First-principles data

compound	space group	functional	formation energy [eV/atom]
trigonal Pb(OH)I	P3m1, no. 156	r2SCAN+rVV10	-1.0
rhombohedral Pd2Cu3Zn2	R-3m, no. 166	r²SCAN	-0.3